{"formula": "Ga7LiNb10", "sg": "#8", "case": "far configuration", "xc": "r2SCAN", "minimum Li–Li separation [Å]": 5.058}